Simulation summary

When C hopping between interstitial positions in N1 Ti2 (P4₂/mnm) (at the energy minimum C displaces one N atom and sits on its lattice site) is calculated with PBEsol on rescaled r2SCAN geometries (remark: not checked against measurements; the lowest interstitial has a host atom off its site, which may take a high barrier to reach; in the undisturbed crystal it would dissolve less, bind to vacancies much more strongly and perhaps move faster; reaching this path from the most stable site may cost more), the migration energy Em along [001] excluding zero-point energy is 0.85 eV and the activation energy for migration parallel to [001] including r2SCAN zero-point energy is 0.82 eV. When B hopping between interstitial positions in Al2 Cu1 (I4/mcm) is calculated with DFT-r2SCAN (remark: not checked against measurements), the migration energy Em along [001] excluding zero-point energy is 0.31 eV and the energy barrier to diffusion along [001] with zero-point correction is 0.28 eV. We ran DFT-r2SCAN on H migration by the interstitial mechanism in VN (P-6m2) (remark: not checked against measurements) and found that its migration energy Em along [001] excluding zero-point energy is 0.94 eV and its energy barrier to diffusion along [001] with zero-point correction is 0.83 eV. When F hopping between interstitial positions in Pd2 Si1 (P-62m) is calculated with PBEsol on rescaled r2SCAN geometries (remark: not checked against measurements), the migration energy Em along [001] excluding zero-point energy is 1.29 eV and the activation energy for migration parallel to [001] including r2SCAN zero-point energy is 1.29 eV.